DFT results

Formula & Space group & Case & Method & Remark & Result \\
\hline
3C-SiC crystal (F-43m) with 3.0×10²¹ phosphorus atoms per cubic centimeter incorporated on 6.25% of its silicon sites & - & neutral dopants on a regular lattice, r2SCAN cell of the dopant-free crystal, SOC off & LAK on r2SCAN geometries & the same calculation in HSE06 missed its lab check & electron optical mass (pristine host, rigid-band model, same carrier concentration) 0.419 m₀; ħω_p (unscreened, undoped host in the RBA, equal electron density) 3.15 eV \\
COOH* dissociation into CO* and OH* on the Co/Si-terminated CoSi$_{2}$(110) surface & - & - & harmonic transition-state theory on RPBE//rev-vdW-DF2 & the saddle is mainly another motion than the bond's breaking & log₁₀ of the forward rate constant k$_{f}$ (s⁻¹) at 200 °C 6.1; log₁₀ of the forward rate constant k$_{f}$ (s⁻¹) at 300 °C 7.5; log₁₀ of the forward rate constant k$_{f}$ (s⁻¹) at 400 °C 8.4; log10 of the reverse rate constant in s⁻¹ at 300 °C, per site at unit coverages -4.6 \\
ordered Hf$_{0.5}$Zr$_{0.5}$O$_{2}$ & Pc & Y$_{\mathrm{Hf}}$, polar orthorhombic phase, Hf and Zr in alternate (001) planes, charge -1, atom: Hf with 7 O at 2.00 to 2.27 Å, 3.8 Å from the defect & PBEsol ΔSCF on r2SCAN geometries & such values missed their lab check, which had only other elements; the frozen core may make Hf's shifts 10 to 20% too large & Hf 4f XPS chemical shift relative to the defect-free host -0.21 eV \\
gaseous WBr3 & - & - & ωB97M-V//PBE0-D3(BJ) & - & broken-symmetry doublet–quartet energy difference, E(BS doublet) − E(quartet) 52.6 kJ mol⁻¹ \\
InGaZnO$_{4}$ (amorphous, low density, 5.53 g/cm³) & - & O atom (bonded to 1 Ga and 2 Zn; 3.62 Å from the defect) at an O vacancy holding two H (charge +2; as one H on metal and a hydroxyl; the missing O was bonded to 2 In and 2 Zn; nearest metals In at 1.9 Å, In at 2.1 Å, Zn at 2.4 Å, Zn at 3.1 Å and Ga at 3.6 Å) & r²SCAN & such values missed their lab check; a learned potential made the glass; the sign means little, as η is near 1 & ¹⁷O quadrupole coupling constant (C_Q) -3.94 MHz; η (EFG) 0.91 \\
gas-phase reaction SnCl4(NHMe2) → SnCl4 + HNMe2 & - & - & a collision-limit estimate on CCSD(T)//PBE0-D3(BJ) & not checked against measurements & log10 of an upper bound on the high-pressure rate constant in s⁻¹ at 200 °C 9.3; log10 of an upper bound on the high-pressure rate constant in s⁻¹ at 300 °C 10.8; log10 of an upper bound on the high-pressure rate constant in s⁻¹ at 400 °C 11.9 \\
the gas-phase dissociative electron attachment e⁻ + InCl3 → InCl2⁻ + Cl & - & - & CCSD(T)//ωB97X-D3(BJ) & not checked against measurements & thermochemical onset at 0 K 0.32 eV \\
CsCl-type ScPd & - & - & RPBE + Boltzmann transport with electron-phonon scattering & the same calculation in r2SCAN missed its lab check; the phonons aren't converged & resistivity due to electron-phonon scattering at 295 K 10.4 μΩ cm; electron mean free path λ at 295 K, from the ρλ product and the phonon-limited resistivity 7.78 nm \\